DFT results

Formula & Space group & Functional & Energy above the convex hull [meV atom⁻¹] & Energy of cohesion [eV/atom] & Mass per unit volume [g/cm3] & Formation energy per atom including spin-orbit coupling [eV/atom] \\
\hline
Ba2SbSe6U & P21/c, No. 14 & r2SCAN+rVV10 & 20 & 4.48 & 6.04 & -1.539 \\